Computed values

InScO<sub>3</sub> in C2/m, (100) surface plane, thickness t = 11.6 Å | vdW-DF-C09 | calculated smallest direct gap: 1.984 eV
MgZnSe<sub>2</sub>, film with its surfaces parallel to the (11-20) planes, film thickness ~8 Å, {110}-oriented with respect to the parent cubic axes | HSE | calculated smallest direct gap: 3.334 eV